r²SCAN predicts that Hf3ScP4 [No. 156] has a density ρ of 8.029 g/cm³, an average nearest-neighbor distance ⟨dNN⟩ of 2.604 angstrom, a lattice constant a of 3.675 angstrom, a c of 12.45 angstrom and an average distance from the Sc site to its 6 nearest neighbors of 2.652 angstrom.
GGA-PBEsol gives Bi2O2ClBr [No. 99] a density ρ of 7.962 g/cm³, an average nearest-neighbor distance ⟨dNN⟩ of 2.579 angstrom, a lattice constant a of 3.894 angstrom, a c of 7.776 angstrom and an average distance from the Bi site to its 4 nearest neighbors of 2.319 angstrom.
r2SCAN+SOC predicts that MnGa2S4 [No. 82] (-3% isotropic strain within the (001) plane) has a net magnetization of 0.71 Bohr magnetons per atom.
PET-OMAD-S (machine-learned potential) predicts that PdAu2In [No. 216] has a relative total energy (P4/mmm phase taken as zero) of 30.77 meV atom⁻¹.